DFT results

Formula	Symmetry	Theory	Result
Ti6Fe4ZnIn	I4/mmm	MACE-MPA-0 (machine-learned potential)	mean atomic volume 14.6 Å3/atom
Nb2 Sb1 Ti1	#131	HSE	N(E) within ~0.2 eV of EF 0.732 states/eV per atom